h-boron nitride (space group P6$_3$/mmc), C–C complex ($\mathrm{C_{N}}$–$\mathrm{C_{N}}$), at the measured lattice, charge +1, spin 1/2, about C2v symmetry | r²SCAN on HSE06 geometries | total spin-up minus spin-down population of the B atoms: 0.10 electrons | total spin-up minus spin-down population of the C atoms: 0.56 electrons | total spin-up minus spin-down population of the N atoms: 0.34 electrons